{"compound": "LaNd", "space_group": "R-3m, No. 166", "system": "biaxial ε∥ = +1.5%, (0001) plane", "method": "PBE", "net spin moment [μB per atom]": 2.10}
{"compound": "Fe2Mn3AgO8", "space_group": "R3m, No. 160", "system": "under an applied pressure of 3 GPa", "method": "RPBE", "net spin moment [μB per atom]": 1.14}
{"compound": "Co4NbTi", "space_group": "Pmma, No. 51", "system": "biaxial ε∥ = +2.4%, (010) plane", "method": "PBEsol", "remark": "doubtful", "net spin moment [μB per atom]": 0.32}
{"compound": "Zn2FeCr", "space_group": "P4/mmm, No. 123", "method": "r²SCAN", "remark": "not the ground state", "net spin moment [μB per atom]": 1.44}
{"compound": "MnZnS2", "space_group": "R3m, No. 160", "system": "same cell size and shape as CdMnS2", "method": "LDA", "net spin moment [μB per atom]": 1.25}
{"compound": "Ru2PbSrO6", "space_group": "Pmma, No. 51", "system": "ordered Pmma structure with 33% unlike-atom pairs", "method": "PBE", "net spin moment [μB per atom]": 0.37}
{"compound": "VWS2Se2", "space_group": "P3m1, No. 156", "system": "biaxial ε∥ = +2%, (0001) plane", "method": "PBE+rVV10L", "net spin moment [μB per atom]": 0.14}
{"compound": "Pt2VSe6", "space_group": "P-3m1, No. 164", "system": "same cell size and shape as VSn2Se6", "method": "PBEsol", "net spin moment [μB per atom]": 0.14}
{"compound": "D023 Pd3Mn", "method": "LAK", "net spin moment [μB per atom]": 1.26}
{"compound": "Co6WTa", "space_group": "P-6m2, No. 187", "system": "ferromagnetic (0001) sheets with alternating magnetization", "method": "PBEsol", "net spin moment [μB per atom]": 0.00}
{"compound": "Mn2BO4", "space_group": "P2_1/c, No. 14", "method": "r²SCAN", "net spin moment [μB per atom]": 1.29}
{"compound": "MnNa2RbF5", "space_group": "P4/mbm, No. 127", "method": "r²SCAN", "net spin moment [μB per atom]": 0.56}
{"compound": "NiCuBr4", "system": "sheet", "method": "WC", "net spin moment [μB per atom]": 0.47}
{"compound": "GaCoFe2", "space_group": "Fm-3m, No. 225", "method": "revTPSS", "net spin moment [μB per atom]": 1.54, "measured": "saturation moment per atom 1.27 μB (L2_1)"}
{"compound": "CrBr3", "space_group": "R-3", "system": "-1.5% biaxial strain in the (0001) plane", "method": "vdW-DF-C09", "net spin moment [μB per atom]": 0.75, "measured": "unstrained CrBr3 (R-3): saturation moment per atom 0.75 μB"}
{"compound": "GeNi2O4", "space_group": "I-42m, No. 121", "method": "PBEsol", "net spin moment [μB per atom]": 0.57}